1. TiVMoO₆ in P4₂nm: r²SCAN+U n(Ti 3d) per atom summed over filled states 1.8, barycentre of the filled part of the Ti 3d band referenced to the valence band edge Ev -5.00 eV, n(V 3d) per atom summed over filled states 3.0, barycentre of the filled part of the V 3d band referenced to the valence band edge Ev -2.48 eV, n(Mo 4d) per atom summed over filled states 3.5, barycentre of the filled part of the Mo 4d band referenced to the valence band edge Ev -5.07 eV